Calculated properties

| Formula | Symmetry | Method | Atomic volume [Å3/atom] |
|---|---|---|---|
| PbCdSn4S6 | P2/m, No. 10 | r²SCAN | 24 |
| CaMgAl4 | F-43m, No. 216 | r²SCAN | 20 |
| Mo6Ni7 | R-3m, No. 166 | PET-OMAD-S (machine-learned potential) | 12 |
| TlGa2 | I4/mmm, No. 139 | r²SCAN | 23 |